Calculated properties

At the AM05 level, MgZn2Hg3Se4Te2 (Cm, monoclinic) shows a cell volume per atom of 28 Å³ per atom. At the PBEsol level, CdSiN2 (I-42d, tetragonal) (remark: without LO-TO splitting) shows a highest phonon wavenumber at q = 0 (without LO–TO splitting) of 895 cm^-1. According to PBEsol, ordered Mg0.2Zn0.4Hg0.4Te (Imm2, orthorhombic) has a cell volume per atom of 32 Å³ per atom. According to r2SCAN, Na2TiO3 (Imm2, orthorhombic) has a cell volume per atom of 12 Å³ per atom. At the PBEsol level, Rb2PdF2I2 (Pmm2, orthorhombic) shows a computed smallest valence-to-conduction band gap at the same k-point of 0.782 eV. At the PBEsol level, VMo3 (P4/mmm, tetragonal) shows a cell volume per atom of 15 Å³ per atom. At the r2SCAN-L level, D022 VNi3 (I4/mmm) shows an average DOS within approximately ±0.2 eV of the Fermi level of 0.672 states/eV per atom and an avg. Fermi velocity vF of 2.699 10⁵ m/s. At the r2SCAN level, HgTe (F-43m, cubic) (under biaxial strain of -4.5% in the (001) plane) shows a lowest Γ-point phonon frequency excluding acoustic modes (imaginary reported as negative) of 102.8 cm^-1. According to PET-OMAD-S (machine-learned potential), Ta3W5 (Im-3m, cubic) has a G_Hill of 82.06 GPa, a polycrystalline Young's modulus (Hill) of 221.9 GPa, a C11 of 358.8 GPa, a C12 of 196.1 GPa, a C44 of 82.56 GPa and a Poisson's ratio from the Hill-averaged bulk and shear moduli of 0.352. At the PBEsol level, ZnTl2SiSe4 (I-42m) shows a C13 of 18.61 GPa, a C33 of 88.54 GPa, a C44 of 12.77 GPa, a Poisson's ratio from the Hill-averaged bulk and shear moduli of 0.304, an aggregate compressional wave velocity VP of 2.786 km/s and a polycrystalline transverse sound velocity of 1.478 km/s. According to PBEsol, Nb2W2C3 (R3m, rhombohedral) has a room-temperature resistivity of 46 uOhm cm. At the LDA level, ordered Sn0.3Si0.7 (I-4m2, tetragonal) (pressurized to 1.5 GPa) shows an average DOS within approximately ±0.2 eV of the Fermi level of 0.148 states/eV per atom. According to r2SCAN, CaPt3B (P4mm, tetragonal) (at the lattice parameters of LaPt3B) has a ρ0 × λ (∥ c) of 12.50 10⁻¹⁶ Ω m². According to r2SCAN, HfAuIn (Cmcm) has a formation energy per atom of -0.4 eV per atom. At the PBEsol level, HfRuCu4 (F-43m) shows a bulk modulus B of 194 GPa. At the r2SCAN level, Ca3La3Rh3PdPt2 (C2, monoclinic) shows an average DOS within approximately ±0.4 eV of the Fermi level of 0.335 states/eV per atom, a highest Γ-point phonon frequency of the simulation cell of 193.4 cm^-1 and an energy relative to the composition-weighted average of CaLaRhPt and CaLaRhPd in their Amm2 forms of -1.345 meV per atom. At the HSE06 level, NaHSe (Ama2) shows a computed smallest valence-to-conduction band gap at the same k-point of 3.744 eV. At the PBEsol level, Ti3Co2IrAl6 (Cmmm, orthorhombic) (remark: doubtful: it relaxed to a cell whose proportions differ from the given one's by over 8%) shows an aggregate compressional wave velocity VP of 6.615 km/s, a polycrystalline transverse sound velocity of 3.790 km/s and a Debye temperature from elastic constants of 521.0 K. At the SevenNet-0+D3(BJ) (machine-learned potential) level, SiO2 (C2, monoclinic) (under biaxial strain of -0.8% in the (010) plane) shows a strain energy Es of 0.451 meV per atom and an average in-plane stress (σxx + σyy)/2 (tensile > 0) of -0.585 GPa. In the lab, unstrained Pd (Fm-3m) shows a band gap of 0 eV (a metal, no gap). According to optB88-vdW, face-centered cubic Pd (under uniaxial strain of +0.8% in the [111] direction) has a computed VBM–CBM gap of 0.0 eV. At the PBEsol level, Sr6Te5Se (C2/m, monoclinic) shows a cell volume per atom of 35 Å³ per atom. At the HSE06 level, Ti2PdAl3 (R-3m) (on the lattice of Zr2PdAl3) shows an average DOS within approximately ±0.2 eV of the Fermi level of 0.338 states/eV per atom, a spin polarisation near the Fermi level of -26.42 % and a maximum site-projected spin moment of 1.222 μ_B. According to HSE06, ordered K0.5Rb0.5Te0.5Se0.5 (P3m1, trigonal) has a calculated density of 3.319 g/cc, an average nearest-neighbor distance ⟨dNN⟩ of 3.074 Å, a length of lattice vector a of 5.591 Å, a cell length c of 6.119 Å and an average K-site bond length (12 nearest neighbors) of 4.062 Å. At the PBEsol level, Pd5In2Cu (I4/mmm, tetragonal) shows a cell volume per atom of 15 Å³ per atom.